First-principles data

a C dangling bond (backed by three Si, a C adatom over a second-layer C) near the interface of SiO2 on the polar faces of 4H-SiC, 0.5 Å into the amorphous SiO2 from interface 1, the Si face, (0001), of 4H-SiC against SiO2, total charge 0, reaction: C• + HF → C-F + H by HISS (remark: one path at one site in one model; a route with other bond changes is lower; the released atom ends up bonded, not free; an end point may not be fully relaxed; more than one step, with one saddle converged; not checked against measurements) → apparent activation energy relative to the separated neutral dangling bond and gas-phase HF 1.58 eV
SiH2Cl2* → SiH2Cl* + Cl*, Ni/Si-terminated NiSi(111), 1.3 iPr-amd nm⁻² precoverage, 1.54 nm² cell, iPr-amd: N,N'-diisopropylacetamidinate by rev-vdW-DF2 (remark: this method missed its lab check on clean surfaces' barriers; the clean surface's cell may differ in width; the clean surface's value is doubtful; it binds differently on the clean surface) → coverage-induced shift of the transition-state energy from its clean-surface value, both relative to the gas phase 0.09 eV
subsurface oxygen occupying an interstitial position in Al-terminated NiAl(100), most stable subsurface site within 2.15 Å of the surface, 1.5 O per nm² by RPBE on rescaled rev-vdW-DF2 geometries (remark: the same calculation in rev-vdW-DF2 missed its lab check on pure metals) → ΔE vs. O(ads) 2.83 eV
P_Mo defect in a free-standing 2H-MoS2 monolayer by HSE (remark: a lower bound, as the guest's own compounds aren't counted; not checked against measurements) → neutral-defect formation energy (molybdenum-rich, P from black phosphorus) 5.62 eV, neutral-defect formation energy (sulfur-rich, P from black phosphorus) 2.70 eV
α-cristobalite SiO2(101) with 4.9 single silanols per nm², band of the O-H stretch of weakly hydrogen-bonded OH bonded to Si (2 modes per cell) at the reacting site after the step O-SiMe3* + ZrCl4 → O-ZrCl3* + SiMe3Cl (earlier: SiMe3(NMe2) binds at O-H and loses NMe2 as HNMe2), 1.6 nm² cell by r2SCAN+rVV10 (remark: such values missed their lab check in r2SCAN+rVV10; the product may have lower forms; rough for a hydrogen-bonded group) → anharmonic frequency (Morse estimate) 3592 cm⁻¹
amorphous phase of In-Ga-Zn-O with 10:1:1 cation stoichiometry, O atom (bonded to 3 In and 1 Zn at 1.91 to 2.50 Å), pristine, quenched model 7 by r²SCAN (remark: such values missed their lab check; a learned potential made the glass) → oxygen-17 quadrupolar coupling C_Q 2.03 MHz, ηQ 0.62
surface reaction Si3H8* + Br* ⟶ SiH3SiH2SiH2* + HBr* over Si-terminated NbSi2(10-12) with 6.5 nm⁻² of preadsorbed Br, surface cell area 1.53 nm² by RPBE//rev-vdW-DF2 (remark: not checked against measurements; the surface itself rearranges; an adsorbed state may be short-lived) → reaction energy for separately adsorbed reactants and products 0.72 eV
orthorhombic RhSi (rhodium silicide) [Pnma, orthorhombic], interstitial phosphorus diffusion, kick-out configuration with P in place of Si at the energy minimum, transport along the fastest axis [010] by r2SCAN+rVV10 + harmonic transition-state theory on rescaled r2SCAN geometries and vibrations (remark: not checked against measurements; the lowest interstitial has a host atom off its site, which may take a high barrier to reach; in the undisturbed crystal it would dissolve less, bind to vacancies more strongly and perhaps move faster; one saddle of the network is mostly a move of host atoms, with an assumed prefactor; one hop wasn't confirmed by a DFT saddle, so a barrier may be higher; most of the impurity would be trapped at vacancies, so a measured diffusivity would be lower; reaching this path from the most stable site may cost more) → log₁₀ D (D in m²/s) at 100 °C -21.3, log₁₀ D (D in m²/s) at 400 °C -15.2, log₁₀ D (D in m²/s) at 800 °C -12.4, activation energy for diffusion from the Arrhenius slope at 400 °C 1.01 eV, log10 D0 (D0 in m²/s, T = 400 °C) -7.6